Relaxed structures from a DFT study of an N vacancy near the interface of Si3N4 on the polar faces of Al0.25Ga0.75N

They can include metastable forms and reference structures, such as a clean host or a free molecule. Learned potentials proposed many of the starting structures, and made any amorphous part.

A periodic cell (Al20Ga55H21N145Si50, charge +1), relaxed in r2SCAN:
291
Lattice="11.4786 0 0 -0.4415 11.4701 0 -0.3003 -0.2072 23.7841" pbc="T T T"
N 10.212 1.228 0.448
N 0.061 6.641 0.539
N 9.186 4.442 0.667
N 7.01 1.991 0.756
N 3.853 2.731 0.823
N 0.766 3.536 0.838
N 6.109 5.04 0.753
N 2.142 8.91 0.837
N 10.584 9.693 0.817
N 4.338 11.097 0.781
N 1.653 0.425 0.917
N 3.115 5.815 0.922
N 8.322 7.386 0.883
N 5.253 8.052 0.893
N 7.496 10.427 0.954
Ga 8.752 2.52 1.244
Al 0.425 1.69 1.347
Ga 10.166 7.87 1.333
Al 9.27 10.985 1.297
Ga 6.567 0.294 1.431
Ga 3.373 0.91 1.431
Ga 5.707 3.198 1.391
Ga 10.966 4.881 1.404
Al 4.773 6.276 1.444
Ga 1.815 7.06 1.38
Al 0.861 10.201 1.417
Ga 2.6 4.111 1.457
Ga 7.843 5.582 1.456
Ga 6.995 8.645 1.519
Ga 3.916 9.344 1.493
N 8.8 2.525 3.24
N 9.235 10.946 3.21
N 0.369 1.759 3.257
N 5.675 3.325 3.344
N 10.973 4.852 3.308
N 10.109 7.849 3.28
N 0.873 10.085 3.318
N 6.543 0.213 3.363
N 3.5 0.961 3.372
N 2.587 4.063 3.397
N 7.833 5.555 3.365
N 4.832 6.333 3.361
N 1.745 7.117 3.365
N 6.96 8.618 3.422
N 3.908 9.327 3.412
Ga 1.695 0.453 3.924
Ga 10.108 1.248 3.935
Ga 7.008 2.021 3.935
Al 3.05 5.834 3.93
Ga 10.556 9.659 3.924
Ga 3.913 2.759 3.985
Ga 0.815 3.521 3.964
Ga 9.211 4.293 3.954
Al 6.093 5.061 3.972
Ga -0.024 6.615 3.991
Ga 8.339 7.35 3.977
Al 5.226 8.083 4.005
Al 2.147 8.862 3.995
Ga 7.468 10.438 3.964
Ga 4.354 11.151 4.029
N 3.001 5.845 5.847
N 1.696 0.461 5.888
N 10.1 1.227 5.883
N 6.991 1.958 5.897
N 3.899 2.751 5.923
N 0.777 3.543 5.914
N 9.254 4.299 5.897
N 6.109 5.042 5.853
N -0.029 6.559 5.937
N 8.337 7.361 5.906
N 5.196 8.13 5.882
N 2.167 8.853 5.892
N 10.537 9.652 5.871
N 7.426 10.454 5.911
N 4.373 11.13 5.976
Al 6.55 0.212 6.529
Ga 8.765 2.497 6.514
Ga 5.672 3.258 6.535
Ga 2.572 4.05 6.522
Al 10.985 4.8 6.521
Ga 7.874 5.556 6.497
Ga 4.777 6.32 6.516
Al 1.723 7.096 6.492
Ga 10.114 7.875 6.531
Ga 6.978 8.644 6.505
Al 3.896 9.366 6.52
Ga 0.833 10.145 6.547
Ga 9.213 10.916 6.541
Ga 3.456 0.964 6.562
Ga 0.386 1.737 6.558
N 6.533 0.21 8.431
N 10.987 4.783 8.415
N 7.823 5.545 8.43
N 1.722 7.092 8.38
N 6.939 8.62 8.445
N 3.916 9.325 8.408
N 3.418 0.995 8.522
N 0.413 1.693 8.526
N 8.755 2.493 8.452
N 5.628 3.277 8.49
N 2.608 3.999 8.48
N 4.824 6.31 8.471
N 10.1 7.906 8.47
N 0.84 10.187 8.517
N 9.207 10.909 8.49
Ga 9.195 4.301 9.029
Al 6.101 5.026 9.049
Ga -0.045 6.596 9.023
Ga 8.307 7.352 9.012
Al 5.213 8.085 9.026
Ga 10.084 1.228 9.114
Ga 6.978 1.99 9.094
Al 3.894 2.749 9.101
Ga 0.838 3.508 9.131
Ga 3.017 5.808 9.085
Ga 2.147 8.855 9.112
Ga 7.422 10.403 9.084
Ga 4.305 11.129 9.063
Al 1.714 0.446 9.169
Ga 10.553 9.688 9.188
N 6.115 4.991 10.942
N -0.031 6.629 10.944
N 8.325 7.367 10.921
N 5.191 8.078 10.912
N 3.894 2.752 11
N 9.182 4.293 10.953
N 2.955 5.829 11.031
N 7.416 10.4 11.046
N 4.251 11.04 11.003
N 1.68 0.44 11.096
N 10.062 1.282 11.06
N 7.031 1.968 11.067
N 0.809 3.48 11.129
N 2.162 8.801 11.081
N 10.543 9.745 11.208
Ga 10.956 4.85 11.517
Ga 6.451 0.156 11.592
Al 8.778 2.56 11.59
Ga 5.66 3.218 11.627
Ga 7.849 5.601 11.576
Ga 4.771 6.263 11.553
Ga 10.081 7.891 11.587
Ga 6.962 8.585 11.555
Al 3.911 9.26 11.603
Ga 3.466 0.959 11.708
Al 0.346 1.692 11.66
Al 1.66 7.059 11.662
Ga 2.593 4.045 11.775
Ga 9.114 11.013 11.759
Ga 0.922 10.107 11.879
H 0.245 1.478 13.24
H 3.723 1.121 13.296
N 6.056 -0.009 13.423
N 8.939 2.915 13.401
N 10.779 5.173 13.444
N 6.942 8.262 13.44
N 8.053 5.737 13.495
N 4.98 6.102 13.457
N 1.381 7.125 13.53
N 9.962 7.791 13.48
N 4.02 8.688 13.558
N 5.554 3.13 13.724
N 2.939 4.249 13.652
N 8.982 -0.015 13.81
N 1.505 9.801 13.844
H -0.031 4.504 13.861
Si 9.136 4.539 13.935
H 6.526 3.372 13.951
Si 8.358 7.388 13.976
Si 5.449 7.614 14.043
H 4.223 9.623 13.952
Si -0.23 6.818 14.073
Si 4.538 4.641 14.2
H 0.438 2.584 14.317
Si 2.344 8.33 14.311
Si 5.556 1.327 14.439
H 9.278 10.939 14.361
Si 6.918 11.178 14.486
Si 8.817 1.698 14.588
N 0.54 3.347 15.003
Si 2.152 3.876 15.107
N 7.221 1.374 15.15
Si 0.773 10.488 15.163
N 1.448 0.677 15.48
N 10.53 10.563 15.509
N 9.204 4.296 15.607
N 3.315 2.694 15.712
N 8.407 7.832 15.681
N 4.614 0.443 15.784
N 10.076 1.798 15.817
N -0.395 6.785 15.823
N 5.636 7.664 15.766
N 6.541 10.17 15.793
N 4.69 4.8 15.936
Si 10.621 3.427 16.034
N 2.765 8.055 16.006
Si -0.193 0.667 16.201
Si 2.958 1.135 16.164
H 9.066 5.11 16.189
N 1.946 5.249 16.221
Si 6.997 8.583 16.28
Si 9.817 7.671 16.638
Si 4.309 7.955 16.747
Si 4.504 3.311 16.822
N 1.045 9.802 16.788
Si 5.223 10.854 16.787
H 6.392 2.042 16.894
Si 3.436 5.384 17.035
Si 0.506 5.782 16.966
Si 10.818 9.883 17.128
N 4.16 9.59 17.422
N 11.073 4.26 17.45
Si 2.393 9.147 17.49
N 5.675 2.341 17.564
H 6.839 6.124 17.73
N 2.527 1.337 17.819
N 11.159 0.083 17.875
N 9.434 6.621 17.948
N 4.022 6.707 17.942
N 6.882 0.113 18.039
N 3.477 3.995 18.044
N 7.103 8.78 18.003
H 1.976 0.598 18.233
H 8.955 2.168 18.287
N 0.662 6.873 18.362
Si 7.992 6.068 18.642
Si 7.406 10.361 18.744
Si 2.645 2.739 18.794
Si 10.121 3.946 18.909
Si 5.949 1.286 18.993
N 9.729 2.238 18.951
N 8.403 4.496 19.18
Si 10.65 6.665 19.162
Si 10.363 0.676 19.305
N 1.995 8.929 19.309
N 8.98 10.679 19.539
Si 4.272 6.287 19.649
Si 6.509 8.151 19.561
N 4.987 -0.041 19.816
N 1.271 3.054 19.823
Si 1.614 7.301 19.83
N 10.979 5.106 19.887
N 3.784 2.332 19.995
N 5.442 4.935 19.993
N 2.567 5.871 20.109
N 7.564 6.935 20.126
N 4.904 7.936 20.113
N 10.055 7.918 20.142
N 6.409 2.513 20.193
N 6.631 9.776 20.17
Si 7.132 4.077 20.256
N 2.123 0.319 20.392
Si 1.141 4.692 20.462
Si 3.77 0.766 20.642
Si 4.902 3.397 20.585
Si 9.863 9.534 20.603
Si 1.7 10.082 20.626
Si 4.789 9.764 20.654
Si 1.123 1.628 20.918
N 10.974 0.994 21.009
Si 8.83 7.369 21.228
N -0.005 9.927 21.211
N 0.786 7.352 21.467
H 0.349 8.273 21.559
N 3.19 9.893 21.597
Si 7.273 10.299 21.699
N 8.614 9.085 21.833
H -0.095 10.764 21.779
N 8.332 0.445 21.996
N 7.372 4.354 22.004
N 4.532 3.671 22.248
N 0.789 4.839 22.174
N 9.576 6.088 22.201
N 4.095 0.963 22.321
N 5.597 10.184 22.262
H 7.55 0.969 22.414
Si 9.815 1.345 22.375
N 1.685 2.318 22.396
N 10.127 3.101 22.37
H 5.503 6.164 22.382
Si -0.107 6.258 22.522
Si 8.967 4.439 22.683
Si 5.785 4.769 22.785
Si 4.096 10.867 22.83
Si 3.446 2.438 22.888
Si 0.397 3.375 22.904
H 1.92 8.681 23.601
H 10.295 9.471 23.578
H 7.981 7.177 23.651
H 4.956 7.888 23.656
H 6.933 10.145 23.763

A periodic cell (Al20Ga55H21N145Si50, charge +1), relaxed in r2SCAN:
291
Lattice="11.4786 0 0 -0.4415 11.4701 0 -0.3003 -0.2072 23.7841" pbc="T T T"
H 7.264 10.356 0.003
N 10.213 1.239 0.477
N 0.061 6.654 0.525
N 9.193 4.455 0.665
N 7.011 2.01 0.775
N 3.857 2.743 0.831
N 0.77 3.549 0.833
N 6.107 5.055 0.764
N 2.144 8.925 0.829
N 10.58 9.709 0.807
N 4.342 11.107 0.781
N 1.656 0.443 0.928
N 3.117 5.828 0.93
N 8.319 7.401 0.894
N 5.258 8.066 0.898
N 7.487 10.45 0.985
Ga 8.756 2.537 1.238
Ga 10.157 7.886 1.313
Al 9.265 10.992 1.301
Ga 6.566 0.308 1.429
Ga 3.38 0.918 1.426
Al 0.427 1.705 1.35
Ga 5.708 3.214 1.395
Ga 2.599 4.121 1.45
Ga 10.97 4.9 1.392
Ga 7.85 5.605 1.439
Al 4.776 6.294 1.442
Ga 1.808 7.074 1.362
Al 0.856 10.214 1.397
Ga 7.002 8.661 1.523
Ga 3.919 9.356 1.485
N 8.802 2.537 3.244
N 9.237 10.956 3.219
N 0.37 1.772 3.262
N 10.975 4.863 3.303
N 10.111 7.86 3.276
N 0.87 10.096 3.309
N 6.541 0.226 3.37
N 3.501 0.971 3.373
N 5.673 3.338 3.35
N 2.586 4.074 3.396
N 7.834 5.567 3.36
N 4.832 6.347 3.362
N 1.744 7.131 3.358
N 6.958 8.632 3.433
N 3.906 9.34 3.41
Ga 1.694 0.461 3.908
Ga 10.108 1.259 3.928
Ga 7.009 2.033 3.923
Ga 9.212 4.306 3.941
Al 3.048 5.847 3.913
Ga 10.557 9.667 3.913
Ga 3.911 2.769 3.976
Ga 0.814 3.534 3.955
Al 6.095 5.074 3.962
Ga -0.024 6.627 3.978
Ga 8.341 7.363 3.963
Al 5.224 8.097 3.998
Al 2.144 8.874 3.982
Ga 7.467 10.451 3.958
Ga 4.353 11.161 4.023
N 6.107 5.052 5.849
N 2.997 5.856 5.838
N 1.695 0.469 5.883
N 10.101 1.235 5.882
N 6.991 1.966 5.893
N 3.896 2.758 5.919
N 0.777 3.551 5.913
N 9.255 4.307 5.893
N -0.029 6.568 5.932
N 8.336 7.37 5.902
N 5.191 8.143 5.879
N 2.163 8.864 5.886
N 10.539 9.662 5.869
N 7.426 10.465 5.912
N 4.37 11.14 5.977
Al 6.548 0.221 6.517
Ga 0.387 1.742 6.547
Ga 8.764 2.502 6.496
Ga 5.67 3.263 6.515
Ga 2.572 4.06 6.505
Al 10.985 4.81 6.507
Ga 7.874 5.564 6.479
Ga 4.772 6.331 6.495
Al 1.722 7.109 6.479
Ga 10.115 7.884 6.513
Ga 6.974 8.653 6.486
Al 3.889 9.376 6.51
Ga 0.832 10.155 6.538
Ga 9.215 10.925 6.529
Ga 3.452 0.971 6.552
N 6.53 0.215 8.426
N 8.753 2.49 8.441
N 10.988 4.79 8.408
N 7.82 5.548 8.42
N 1.721 7.107 8.374
N 6.931 8.628 8.434
N 3.907 9.334 8.405
N 3.411 1 8.521
N 0.413 1.694 8.527
N 5.625 3.275 8.476
N 2.609 4.008 8.468
N 4.816 6.319 8.455
N 10.1 7.915 8.459
N 0.838 10.196 8.519
N 9.21 10.916 8.487
Ga 9.193 4.295 8.996
Al 6.087 5.029 9.012
Ga -0.044 6.607 9.001
Ga 8.305 7.363 8.977
Al 5.203 8.092 9.008
Ga 4.302 11.135 9.048
Ga 10.084 1.234 9.106
Ga 6.976 1.995 9.078
Al 3.891 2.754 9.083
Ga 0.843 3.511 9.105
Ga 3.012 5.817 9.068
Ga 2.14 8.869 9.114
Ga 7.423 10.409 9.061
Al 1.711 0.45 9.173
Ga 10.554 9.693 9.175
N 9.181 4.274 10.929
N 6.09 4.988 10.902
N -0.029 6.637 10.93
N 8.319 7.373 10.89
N 5.173 8.085 10.898
N 3.887 2.754 10.989
N 2.947 5.838 11.018
N 7.426 10.402 11.027
N 4.252 11.045 10.995
N 1.68 0.445 11.123
N 10.061 1.285 11.067
N 7.03 1.967 11.061
N 0.814 3.484 11.106
N 2.148 8.822 11.099
N 10.543 9.741 11.209
Ga 10.962 4.848 11.447
Ga 7.83 5.59 11.47
Ga 4.764 6.266 11.534
Ga 6.947 8.591 11.514
Ga 6.459 0.148 11.573
Al 8.769 2.554 11.585
Ga 5.655 3.219 11.607
Ga 10.074 7.886 11.565
Al 3.902 9.269 11.603
Ga 3.48 0.964 11.686
Al 0.347 1.708 11.658
Al 1.662 7.071 11.656
Ga 9.124 11.005 11.734
Ga 2.592 4.054 11.758
Ga 0.902 10.113 11.919
H 0.227 1.545 13.242
H 3.847 1.125 13.296
N 6.091 -0.072 13.401
N 8.919 2.921 13.438
N 10.774 5.157 13.379
N 8.016 5.697 13.373
N 4.971 6.101 13.437
N 6.912 8.261 13.398
N 1.379 7.137 13.528
N 9.929 7.75 13.464
N 2.945 4.245 13.635
N 3.978 8.707 13.563
N 5.557 3.113 13.686
N 9.031 -0.036 13.837
H -0.034 4.493 13.801
Si 9.144 4.564 13.81
H 6.533 3.335 13.908
Si 8.295 7.34 13.874
Si -0.225 6.8 14.031
Si 5.417 7.62 14.025
H 4.207 9.633 13.963
N 1.386 9.799 13.952
Si 4.553 4.626 14.178
H 0.414 2.624 14.316
Si 5.519 1.266 14.386
Si 2.307 8.356 14.352
H 9.287 10.909 14.4
Si 6.939 11.134 14.483
Si 8.816 1.662 14.588
N 0.527 3.405 14.984
N 7.214 1.343 15.113
Si 2.172 3.878 15.097
Si 0.703 10.506 15.308
N 1.368 0.729 15.487
N 9.228 4.642 15.603
N 8.309 7.495 15.614
N 4.617 0.396 15.75
N 3.311 2.667 15.68
N 5.619 7.649 15.735
N 10.026 1.896 15.844
N -0.392 6.574 15.759
N 6.616 10.101 15.777
N 4.733 4.754 15.913
N 10.503 10.564 15.923
Si 10.648 3.491 16.035
H 8.363 4.239 15.98
N 2.747 8.073 16.038
Si 2.942 1.111 16.146
N 2.013 5.239 16.228
Si -0.216 0.78 16.336
Si 9.463 6.449 16.261
Si 7.039 8.48 16.279
Si 4.322 7.932 16.74
Si 4.515 3.26 16.796
Si 5.274 10.818 16.771
H 6.403 1.983 16.871
N 1.212 9.988 16.921
Si 3.508 5.353 17.042
Si 0.587 5.768 16.977
N 4.238 9.556 17.422
N 5.699 2.314 17.537
N 11.088 4.235 17.471
Si 2.497 9.166 17.538
Si -0.361 10.211 17.584
N 2.636 1.323 17.815
H 6.811 6.058 17.751
N 9.379 6.475 17.919
N 4.072 6.685 17.933
N 6.873 0.091 18.004
N -0.08 0.479 18.049
N 3.519 3.964 18.027
N 7.143 8.745 17.986
H 2.111 0.592 18.269
N 0.648 6.873 18.337
Si 7.934 6.033 18.707
Si 7.428 10.355 18.709
Si 2.675 2.725 18.794
Si 10.092 3.952 18.938
Si 5.947 1.267 18.98
N 9.632 2.293 19.063
Si 10.617 6.629 19.105
H 8.626 2.282 19.169
N 8.376 4.475 19.225
N 2.094 8.89 19.29
Si 10.354 0.786 19.386
N 9.013 10.73 19.387
Si 6.534 8.152 19.567
Si 10.313 9.491 19.639
Si 4.289 6.303 19.662
N 5.008 -0.039 19.814
N 1.29 3.048 19.814
Si 1.611 7.295 19.817
N 10.987 5.105 19.871
N 3.805 2.335 20.003
N 5.442 4.934 20.004
N 9.962 7.892 20.036
N 2.568 5.873 20.091
N 7.556 6.922 20.131
N 4.922 7.944 20.107
N 6.42 2.506 20.186
N 6.679 9.777 20.154
Si 7.115 4.083 20.304
N 2.176 0.336 20.393
Si 1.143 4.685 20.456
Si 4.908 3.398 20.598
Si 1.769 10.091 20.577
Si 3.81 0.775 20.661
Si 4.833 9.772 20.667
Si 1.157 1.621 20.927
N 0.039 9.907 20.852
N 11.013 0.971 21.067
Si 8.794 7.468 21.278
N 0.734 7.374 21.415
H 0.253 8.282 21.439
H -0.278 10.742 21.351
N 3.212 9.9 21.587
Si 7.331 10.156 21.747
N 8.393 0.358 21.991
N 7.367 4.355 22.03
N 8.33 8.844 22.131
N 0.791 4.85 22.163
N 9.586 6.092 22.172
H 7.578 0.886 22.324
N 4.123 0.975 22.335
N 4.54 3.678 22.257
N 5.605 10.192 22.255
Si 9.827 1.313 22.411
N 1.705 2.334 22.398
N 10.128 3.091 22.376
H 5.493 6.172 22.388
Si -0.133 6.266 22.491
Si 8.981 4.462 22.675
Si 5.784 4.783 22.799
Si 4.122 10.869 22.826
Si 3.457 2.444 22.896
Si 0.398 3.382 22.895
H 1.925 8.697 23.592
H 10.222 9.477 23.566
H 7.967 7.326 23.664
H 4.98 7.91 23.661

A periodic cell (Al20Ga55H21N145Si50, net moment 1 μB), relaxed in r2SCAN:
291
Lattice="11.4786 0 0 -0.4415 11.4701 0 -0.3003 -0.2072 23.7841" pbc="T T T"
N 10.214 1.234 0.454
N 0.063 6.641 0.54
N 9.186 4.446 0.668
N 7.013 1.994 0.761
N 3.856 2.733 0.824
N 0.769 3.539 0.838
N 6.111 5.044 0.756
N 2.143 8.911 0.834
N 10.582 9.694 0.808
N 4.346 11.098 0.779
N 1.655 0.427 0.92
N 3.117 5.816 0.925
N 8.322 7.388 0.88
N 5.253 8.053 0.892
N 7.499 10.429 0.947
Ga 8.757 2.523 1.242
Al 0.427 1.692 1.346
Ga 10.167 7.87 1.328
Al 9.271 10.988 1.292
Ga 6.571 0.294 1.428
Ga 3.378 0.91 1.425
Ga 5.708 3.2 1.39
Ga 10.967 4.884 1.402
Al 4.775 6.278 1.444
Ga 1.814 7.061 1.376
Al 0.86 10.201 1.409
Ga 2.6 4.111 1.456
Ga 7.845 5.584 1.457
Ga 6.996 8.649 1.513
Ga 3.917 9.347 1.488
N 8.799 2.526 3.24
N 9.234 10.945 3.206
N 0.368 1.759 3.257
N 5.674 3.325 3.344
N 10.971 4.852 3.308
N 10.107 7.848 3.276
N 0.87 10.084 3.313
N 6.544 0.212 3.361
N 3.5 0.96 3.369
N 2.586 4.063 3.397
N 7.832 5.556 3.366
N 4.831 6.333 3.361
N 1.743 7.117 3.364
N 6.959 8.619 3.418
N 3.906 9.327 3.409
Ga 1.694 0.451 3.921
Ga 10.106 1.247 3.934
Ga 7.007 2.02 3.935
Al 3.048 5.834 3.929
Ga 10.554 9.658 3.922
Ga 3.912 2.758 3.984
Ga 0.813 3.521 3.964
Ga 9.21 4.292 3.955
Al 6.091 5.06 3.973
Ga -0.027 6.615 3.991
Ga 8.338 7.351 3.977
Al 5.225 8.084 4.005
Al 2.144 8.862 3.993
Ga 7.467 10.437 3.964
Ga 4.354 11.15 4.028
N 2.997 5.843 5.846
N 1.692 0.458 5.885
N 10.095 1.223 5.88
N 6.987 1.955 5.896
N 3.896 2.748 5.921
N 0.773 3.542 5.912
N 9.25 4.296 5.897
N 6.104 5.04 5.852
N -0.034 6.558 5.936
N 8.333 7.36 5.906
N 5.193 8.129 5.881
N 2.162 8.851 5.889
N 10.532 9.65 5.868
N 7.422 10.452 5.909
N 4.37 11.127 5.974
Al 6.547 0.209 6.534
Ga 8.761 2.492 6.518
Ga 5.668 3.255 6.538
Ga 2.568 4.047 6.524
Al 10.98 4.799 6.523
Ga 7.87 5.554 6.5
Ga 4.774 6.319 6.518
Al 1.718 7.095 6.495
Ga 10.11 7.875 6.537
Ga 6.974 8.643 6.511
Al 3.891 9.364 6.522
Ga 9.208 10.914 6.547
Ga 3.451 0.96 6.563
Ga 0.38 1.733 6.56
Ga 0.826 10.141 6.551
N 6.528 0.206 8.431
N 10.981 4.78 8.413
N 7.816 5.541 8.429
N 1.715 7.09 8.381
N 6.932 8.618 8.448
N 3.908 9.321 8.407
N 3.41 0.99 8.518
N 0.403 1.688 8.521
N 8.749 2.485 8.452
N 5.622 3.272 8.489
N 2.602 3.994 8.478
N 4.818 6.306 8.47
N 10.093 7.905 8.473
N 0.828 10.179 8.516
N 9.199 10.905 8.489
Ga 9.188 4.293 9.032
Ga -0.053 6.593 9.028
Ga 8.301 7.349 9.018
Al 5.206 8.083 9.031
Ga 10.076 1.217 9.134
Ga 6.973 1.984 9.103
Al 3.888 2.742 9.105
Ga 0.831 3.502 9.133
Al 6.095 5.02 9.053
Ga 3.01 5.803 9.088
Ga 2.137 8.854 9.12
Ga 7.419 10.403 9.106
Ga 4.3 11.126 9.071
Al 1.702 0.439 9.166
Ga 10.539 9.692 9.214
N 9.174 4.283 10.949
N 6.106 4.983 10.944
N -0.039 6.623 10.945
N 8.317 7.359 10.922
N 5.179 8.073 10.913
N 3.885 2.743 10.999
N 2.948 5.822 11.029
N 4.24 11.037 11.002
N 1.658 0.426 11.078
N 10.056 1.272 11.066
N 7.023 1.964 11.07
N 0.803 3.473 11.124
N 2.15 8.8 11.089
N 7.407 10.397 11.055
N 10.522 9.745 11.223
Ga 10.946 4.84 11.517
Ga 6.442 0.153 11.616
Al 8.775 2.546 11.603
Ga 5.65 3.206 11.635
Ga 7.844 5.591 11.579
Ga 4.763 6.258 11.556
Ga 10.073 7.89 11.595
Ga 6.955 8.585 11.555
Al 3.902 9.26 11.608
Ga 3.438 0.945 11.715
Al 0.336 1.681 11.658
Al 1.653 7.052 11.665
Ga 2.586 4.034 11.776
Ga 0.895 10.103 11.888
Ga 9.087 11.025 11.881
H 0.272 1.473 13.239
H 3.563 1.08 13.284
N 6.009 -0.009 13.437
N 8.95 2.91 13.405
N 10.775 5.161 13.437
N 6.933 8.246 13.433
N 8.051 5.726 13.492
N 4.968 6.098 13.457
N 1.383 7.11 13.527
N 9.961 7.782 13.487
N 4.004 8.69 13.56
N 8.938 0.012 13.741
N 5.549 3.122 13.732
N 2.933 4.242 13.65
H -0.039 4.49 13.858
Si 9.131 4.526 13.943
N 1.452 9.777 13.885
H 6.522 3.369 13.95
Si 8.35 7.375 13.979
Si 5.44 7.611 14.042
H 4.213 9.624 13.954
Si -0.23 6.797 14.072
Si 4.531 4.634 14.2
H 0.433 2.573 14.323
Si 2.33 8.319 14.321
Si 6.946 11.172 14.439
Si 5.611 1.325 14.48
Si 8.847 1.62 14.532
N 0.533 3.339 15.005
H 9.738 10.395 15.045
Si 2.144 3.867 15.106
N 7.242 1.365 15.162
Si 0.779 10.458 15.24
N 1.434 0.651 15.524
N 9.202 4.308 15.616
N 3.306 2.688 15.712
N 8.405 7.824 15.672
N 10.532 10.549 15.665
N 4.619 0.452 15.795
N 10.074 1.784 15.81
N -0.391 6.749 15.809
N 5.635 7.66 15.761
N 6.543 10.169 15.768
N 4.685 4.798 15.934
Si 10.603 3.413 16.033
N 2.762 8.059 16.014
Si 2.962 1.129 16.174
H 9.108 5.14 16.182
N 1.95 5.24 16.219
Si -0.184 0.709 16.288
Si 7.002 8.587 16.266
Si 9.847 7.702 16.623
Si 4.312 7.954 16.744
Si 4.498 3.31 16.817
Si 5.236 10.853 16.769
H 6.4 2.055 16.892
N 1.059 9.821 16.852
Si 3.434 5.382 17.036
Si 0.504 5.767 16.956
N 4.176 9.587 17.421
N 11.073 4.242 17.451
Si 2.417 9.15 17.514
Si -0.594 9.846 17.478
N 5.68 2.358 17.561
H 6.83 6.151 17.734
N 2.559 1.33 17.834
N -0.223 0.226 17.946
N 9.439 6.608 17.92
N 4.025 6.707 17.94
N 6.867 0.124 18.021
N 3.479 3.995 18.046
N 7.108 8.794 17.991
H 1.947 0.621 18.217
H 8.833 2.211 18.432
N 0.675 6.861 18.354
Si 7.996 6.092 18.629
Si 7.399 10.383 18.724
Si 2.65 2.738 18.798
Si 10.103 3.963 18.902
Si 5.945 1.294 18.983
N 9.672 2.279 19.007
Si 10.651 6.658 19.134
N 8.391 4.521 19.175
Si 10.355 0.736 19.317
N 2.032 8.916 19.324
Si 6.517 8.165 19.549
N 8.949 10.748 19.51
Si 4.274 6.297 19.648
N 4.994 -0.028 19.819
N 1.272 3.049 19.825
Si 1.614 7.296 19.83
N 10.977 5.107 19.883
N 3.782 2.344 20.01
N 5.442 4.947 20
N 2.571 5.869 20.111
N 7.572 6.955 20.12
N 4.914 7.943 20.108
N 10.072 7.888 20.135
N 6.41 2.527 20.186
N 6.631 9.791 20.154
Si 7.128 4.097 20.251
N 2.138 0.321 20.405
Si 1.136 4.69 20.455
Si 9.925 9.542 20.46
Si 3.779 0.775 20.647
Si 4.906 3.406 20.587
Si 1.716 10.083 20.627
Si 4.805 9.773 20.651
Si 1.13 1.624 20.921
N 10.98 0.999 21.023
Si 8.844 7.397 21.22
N 0.02 9.915 21.198
N 0.795 7.354 21.474
H 0.352 8.275 21.555
N 3.21 9.897 21.601
Si 7.309 10.31 21.67
N 8.657 9.118 21.775
H -0.097 10.729 21.795
N 8.34 0.461 21.997
N 7.374 4.363 22.005
N 0.789 4.841 22.171
N 9.575 6.099 22.207
N 4.109 0.97 22.327
N 4.539 3.677 22.254
N 5.624 10.192 22.257
H 7.553 0.977 22.412
Si 9.821 1.354 22.373
N 1.692 2.321 22.4
N 10.13 3.109 22.38
H 5.505 6.172 22.39
Si -0.108 6.262 22.513
Si 8.97 4.451 22.68
Si 5.79 4.775 22.785
Si 4.119 10.87 22.824
Si 3.452 2.442 22.887
Si 0.401 3.378 22.902
H 7.985 7.172 23.648
H 1.92 8.68 23.597
H 10.279 9.47 23.567
H 4.956 7.888 23.654
H 6.937 10.152 23.754
